Simulation summary

* a-Ga-Zn-O (cation ratio Ga:Zn = 5:1), 60 Ga atoms, quenched sample no. 6, free of defects: r2SCAN (remark: not checked against measurements; a learned potential made the glass) standard deviation over atoms of the initial-state Ga 1s shift 0.28 eV, lowest initial-state Ga 1s binding-energy shift (relative to their mean) -0.81 eV, highest initial-state Ga 1s binding-energy shift (relative to their mean) 0.62 eV